Computed values

Crystal & System & Functional & Remark & EB(F 1s) (adsorbate-free surface E_vac = 0, calibrated to one experimental line) [eV] \\
\hline
OH-terminated amorphous HfO₂ (6.7 OH nm⁻²) & F atom (bonded to C) of intact adsorbed CH2F2, coverage = 0.84/nm2 & PBEsol ΔSCF on r²SCAN+rVV10 geometries & its lab check passed, but had no case like this; one small patch, and a learned potential made the glass & 692.53 \\
pristine Si₀.₅Ge₀.₅(100) with buckled dimers in a p(2×2) arrangement & F atom (in F3S; bonded to S; F-S 1.60 Å) of reacted SF6 (split into F3S (on Ge), F (on Ge) and 2 × F (on Si)), coverage = 0.82/nm2 & PBEsol ΔSCF on r²SCAN+rVV10 geometries & its lab check passed, but had no case like this; one random arrangement of the alloy; other products may be lower; less sure, as electrons probably drifted into a level that the hole pulls down & 690.91 \\
unpassivated germanium (100) in the p(2×2) tilted-dimer structure & F atom (bonded to C; F-C 1.34 Å; one of 2 alike) of intact adsorbed hexafluorobutadiene, coverage = 0.78/nm2 & PBEsol ΔSCF on r²SCAN+rVV10 geometries & its lab check passed, but had no case like this & 691.95 \\
AlN(0001), with three F for every four top Al atoms & surface F atom (bonded to Al; level with the adsorbate-free surface's top heavy atom; one of 5 alike) beside intact adsorbed AlCl3, coverage 1.00 per nm² & HSE06 ΔSCF on r²SCAN+rVV10 geometries & its lab check passed, but had no case like this; the slab has an unscreened polarization field; partly dissociated, with a bond stretched by over 18%; the slab's own field lowers the top's lines by roughly 0.55 eV against the substrate's; at best metastable, as a reacted form is lower; a bond of the surface opens & 690.11 \\